Pd3Te8 (space group No. 148), (10-11) surface, slab: large; RPBE; adsorption energy of COOH by RPBE: 0.21 eV
CuSn2Sb3 (space group No. 9); RPBE (remark: −0.47 eV on another face); adsorption energy of COOH by RPBE: -0.23 eV
zincochromite (ZnCr2O4), (100) surface; RPBE; adsorption energy of COOH by RPBE: -0.66 eV; adsorption energy of HCOO by RPBE: -1.97 eV; adsorption energy of COOH less that of HCOO by RPBE: 1.308 eV